- ordered Ge0.5Sn0.5C [R3m]: rev-vdW-DF2 D(E) averaged from about 0.2 eV below to about 0.2 eV above EF 0.216 states/eV per atom, avg. Fermi velocity vF 4.225 10⁵ m/s
- HgZnCl4, sheet, +3% uniaxial strain in its plane, at right angles to a shortest lattice vector, other dimensions held: revPBE ionization potential 7.60 eV